First-principles data

Within r2SCAN meta-GGA, gold-197 Mössbauer spectra of PdAuZnAl (space group F4̄3m) is found to have a quadrupole splitting (Au) of 0.00 mm/s.